Calculated properties

trigonal HfS<sub>2</sub>(0001) surface (space group P-3m1), 1T, slab thickness 17.6 Å, relaxed in 1×1, interplanar spacing at the cut 3.00 Å, S outermost on both surfaces; r2SCAN+rVV10 (remark: may be a surface state); ionization potential (IP) of the highest occupied state: 6.70 eV